Computed values

- Mo$_{2}$Ga$_{3}$BiLu$_{2}$O$_{12}$ (I4$_{1}$/acd), temperature: 300: r2SCAN+U r2SCAN+U BTE 4ph share of heat-carrying phonon scattering at T = 300 K 4.3 %, thermal-conductivity-weighted median phonon mean free path Λ$_{50}$ at 300 K (Boltzmann transport, r2SCAN with Hubbard U) 56.7 nm
- YB$_{2}$C$_{3}$(001) surface (Cmmm): DFT-r2SCAN E$_{vac}$ − E$_{F}$ 2.91 eV